Computed values

At the r2SCAN+rVV10 level, the (100) surface of NbMoAs4 in C2/m (4.2 Å film) (remark: doubtful: it includes the strain energy of another functional's geometry) shows a surface energy of 0.76 J/m2.
At the CHGNet 0.3.0 (machine-learned potential) level, the (10-10) surface plane of wurtzite GaN in P6_3mc (d_slab = 8.4 Å) shows a surface energy of 1.01 J/m2.